When V3Cu (Cmmm) (at 10 GPa) is calculated with HSE, the electronic density of states near the Fermi level (within about 0.2 eV) is 0.616 states/eV per atom and the avg. Fermi velocity vF is 4.511 10⁵ m/s. When Ga2Al3PBi4 (R3m) is calculated with TASK, the electronic density of states near the Fermi level (within about 0.2 eV) is 0.019 states/eV per atom. When W2IrCu (Cmmm) is calculated with HISS, the calculated band-gap energy is 0.00 eV. When Ti3Mo2Ni (P4/mmm) is calculated with GGA-PBEsol (remark: without LO-TO splitting), the top zone-centre optical mode is 291 cm^-1.